crystal & system & method & remark & result \\
\hline
bare Cu(111) surface & reaction HfCp2Me2 → Hf(C5H5)2Me* + Me* (HfCp2Me2 = bis(cyclopentadienyl)dimethylhafnium) at a full inhibitor layer of 3-hexyne (bound by hexyne → C6H9* + ½ H2; 2.7 per nm²), 10 Pa gas pressure, 1.48 nm² cell & transition-state theory on optB88-vdW//r²SCAN+rVV10 & not checked against measurements; a product has no bond to the surface, and might desorb; from a constrained structure, not a true saddle; the inhibitors move aside, over an unknown barrier; the product can fall back, so it assumes a further step that takes 1 s; with estimated vibrations & log10 of the net rate per site in s⁻¹ at 150 °C, ignoring competing reactions -25.0; log10 of the net rate per site in s⁻¹ at 250 °C, ignoring competing reactions -23.0; log10 of the net rate per site in s⁻¹ at 350 °C, ignoring competing reactions -21.5 \\
α-cristobalite SiO$_2$(101) surface with a single-silanol density of 4.9 nm⁻² & reaction O-H* + MoCl5 → O-MoCl4* + HCl, 10 Pa gas pressure, 1.63 nm² cell & transition-state theory on HSE06-D3(BJ)//r²SCAN+rVV10 & r2SCAN+rVV10 missed its lab check on sticking probabilities; a lower path may exist; a proton moves first, over the path's highest saddle; includes a surface proton's move & log10 of the net rate per site in s⁻¹ at 150 °C, ignoring competing reactions 3.7; log10 of the net rate per site in s⁻¹ at 250 °C, ignoring competing reactions 2.7; log10 of the net rate per site in s⁻¹ at 350 °C, ignoring competing reactions 1.9; log10 of the net rate per site in s⁻¹ at 450 °C, ignoring competing reactions 1.4 \\